First-principles data

1. t-HfO2 (001) slab in vacuum (P42/nmc, 6 cation layers), indices for (a, b, c) = (3.6, 3.6, 5.2) Å, 2 H2O(ads) per 25 Å² on each side: PBEsol on r²SCAN+rVV10 geometries (remark: not checked against measurements) relative energy of the parent bulk polymorph, referenced to bulk monoclinic P21/c 134.8 meV per cation
2. t-Hf0.5Zr0.5O2 (101) slab in vacuum (P42/nmc, 5 cation layers), Miller indices referred to a 3.6 × 3.6 × 5.2 Å cell, alternating Hf and Zr planes, 1 NH3 adsorbed per 45 Å² cell on each surface: PBEsol on r²SCAN+rVV10 geometries (remark: not checked against measurements) relative energy of the parent bulk polymorph, referenced to bulk monoclinic P21/c 106.6 meV per cation
3. a free-standing (011) film of 5 cation layers cut from non-polar orthorhombic (Pbcn) ZrO2, indexed on a 5.0 × 5.6 × 5.2 Å cell, bare: r²SCAN+rVV10 (remark: not checked against measurements) relative energy of the parent bulk polymorph, referenced to bulk monoclinic P21/c 142.5 meV per cation